{"formula": "4H-SiC(000-1):F (1 ML, one F per top C atom)", "case": "etch step (*Si)3CF + F(g) → (*Si)2CF2 + *Si• (F• breaking the C-Si back bond, from the C side), 0.98 nm² cell", "xc": "r2SCAN+rVV10", "remark": "a ligand bridges two atoms, which the equation doesn't show; on the hexagonally stacked one of this polytype's two terraces", "length of the newly formed C-F bond in the product [angstrom]": 1.35}